{"formula": "NiSnO3(0001) surface", "sg": "#148", "case": "slab: large", "xc": "the study of adsorption in HSE06 (starting from r2SCAN's structures)", "adsorption energy of H2O by HSE06 [eV]": -0.68}